crystal & symmetry & theory & remark & formation energy [eV atom⁻¹] \\
\hline
LaC & I4/mmm & HSE & doubtful: it includes the strain energy of another functional's geometry & 0.34 \\
Li2ZnAsS4 & I-42m & r²SCAN & - & -0.79 \\
ZrTi2CuN & P4/mmm, #123 & RPA@r²SCAN & - & -0.77 \\
SrInSiH & P3m1 & r²SCAN & - & -0.41 \\